DFT results

Crystal & Space group & Case & Method & Remark & Result \\
\hline
orthorhombic ScGe & Cmcm & - & HSE06 hybrid DFT & - & lowest zone-center optical phonon frequency (negative if imaginary) 115.8 cm^-1 \\
tetragonal BeScAlSe4 & I-4 & lattice parameters set to BeGaAlSe4 values & DFT (PBEsol) & without LO-TO splitting & highest Γ-point phonon frequency 492 cm^-1 \\